Task: estimate the r²SCAN result for the (02-21) surface of ZrNb2Fe4Co (R3m).
Answer: surface energy σ 2.5 J m⁻²

Q: What does the RPA on formation and cohesion (on r2SCAN's orbitals) give for B4Mn (Pnnm) (remark: from α-Mn)?
A: The E_f (RPA) is -0.22 eV atom⁻¹.

Q: What does r²SCAN give for AsBa2FO4 (P4/nmm)?
A: The total magnetic moment per atom is 0.0 μ_B/atom.

Task: estimate the r2SCAN+DMFT at 600 K with a fixed double counting result for Mn11Nb4V3 (P-3m1).
Answer: magnetic-ion PDOS normalized to the total DOS at the poorer DMFT gap edge (0 when the gap is absent or determined by a wide band) 0.00 %

Q: What does r²SCAN give for Co4GaMn2 (R-3m)?
A: The calculated density is 8.54 g/cm^3, the energy above the convex hull of competing phases is 15 meV atom⁻¹, the crystal binding energy relative to isolated atoms is 4.21 eV atom⁻¹ and the DOS(EF) is 0.60 per eV per atom.

Q: What does r²SCAN give for CaFe2Si2 (I4/mmm)?
A: The formation energy per atom is -0.4 eV atom⁻¹.

Task: estimate the r2SCAN+rVV10 result for Co2FeNb3Te6 (P31m).
Answer: total magnetic moment per atom 0.0 μ_B/atom

Q: What does r²SCAN give for N3Zn5 (P-3m1)?
A: The calculated density is 5.62 g/cm^3, the energy above the convex hull of competing phases is 43 meV atom⁻¹, the crystal binding energy relative to isolated atoms is 2.70 eV atom⁻¹ and the DOS(EF) is 0.08 per eV per atom.